DFT results

At the PET-OMAD-S (machine-learned potential) level, In2GaAlAs4 (P3m1) (remark: without LO-TO splitting) shows a highest zone-center phonon frequency of 343 cm-1.
At the r2SCAN level, Ca2BrF3 (Pn-3m) (remark: doubtful: the cell and its end members may not have kept one structure) shows an energy of mixing from CaF2 and CaBr2 in the Fm-3m structure of 389.9 meV/atom.